{"formula": "the Σ59 (553)[1-10] symmetric tilt grain boundary in fcc Ag", "xc": "r²SCAN", "minimum Ag-Ag internuclear distance [Å]": 2.71}